(100) surface of Si$_{0.5}$Ge$_{0.5}$ with each dimer capped by OH at silicon and H at germanium, the groups alternating sides along the row, surface Si atom (bonded to 3 Ge, and to F of the adsorbate; 2.7 Å below the adsorbate-free surface's top heavy atom) beside reacted ClF3 (split into Cl (on Si) and 3 × F (on Si)), adsorbed at an areal density of 0.82/nm² | r2SCAN+rVV10 (remark: one random arrangement of the alloy; other products may be lower) | min. Si-Ge bond distance 2.37 Å | longest Si–Ge bond length 2.44 Å | r(Si_surf–F_ads) 1.61 Å